| Crystal | Symmetry | System | Functional | Remark | Result |
|---|---|---|---|---|---|
| indium tribromide (InBr3) | R-3 | substitutional Zr on the In site (ZrIn) | r2SCAN+rVV10 with HSE06 band edges | - | E(0/1+) - E_VBM 2.96 eV; E_CBM - E(0/1+) 0.84 eV; E(1-/0) - E_VBM 3.50 eV; E_CBM - E(1-/0) 0.31 eV |
| 2H-stannic sulfide | P-3m1 | substitutional F on the S site (FS) | r2SCAN+rVV10 with HSE06 band edges | further charges may be stable | number of unpaired electrons in the +1 charge state 0.00; number of unpaired electrons in the 0 charge state 1 |
| Th2O(PO4)2 | Cmce | C on O's site, site 16g at 0.17 0.18 0.42 | r2SCAN with HSE06 band edges | further charges may be stable | number of unpaired electrons in the +4 charge state 0.00; number of unpaired electrons in the +2 charge state 0.00; number of unpaired electrons in the +1 charge state 1; number of unpaired electrons in the 0 charge state 2; number of unpaired electrons in the -1 charge state 1; number of unpaired electrons in the -2 charge state 0.00 |
| Li2SnSe3 | Cc | interstitial Se | r2SCAN+rVV10 with HSE06 band edges | - | no-phonon line energy for electron trapping by the defect in charge state +1 1.43 eV; relaxation energy for electron capture in charge state +1 0.78 eV; mean phonon energy ħω for electron capture at q = +1 18 meV; classical nonradiative multiphonon (NMP) barrier for electron capture in charge state +1 0.14 eV; luminescence peak if a centre of charge +1 captures an electron radiatively 0.65 eV; spectral width of the emission at room temperature (e⁻ capture, initial q = +1) 0.48 eV |